DFT results

| Compound | System | Functional | Remark | Result |
|---|---|---|---|---|
| the 180° domain wall on (100) in polar orthorhombic (Pca21) ZrO2 | with the tetragonal pattern kept and the polar layers in register, at -2% biaxial strain across the polar axis | LDA on r2SCAN+rVV10 geometries | not checked against measurements | wall energy 224.9 mJ/m²; barrier for the whole wall to move one step (with oxygen staying in its cation tetrahedron) 48.5 mJ/m² |
| Sr (single atom) / free-standing pristine 1L 1T-PtS₂ | - | HSE06+rVV10 on r2SCAN+rVV10 geometries | the same calculation in r2SCAN+rVV10 missed its lab check | binding energy (at its deepest site, against the free atom, positive if bound) 3.07 eV; energy relative to the free atom (at the transition state for passing through) 1.31 eV |